DFT results

Cs2 I6 Pb1 Sn1 in #83, -2.4% (001) biaxial strain by PET-OMat-S (machine-learned potential) -> volume 48.0 Å³ per atom
Al1 In1 O3 in #146, -1% (0001) biaxial strain by MACE-MPA-0 (machine-learned potential) -> volume 11.4 Å³ per atom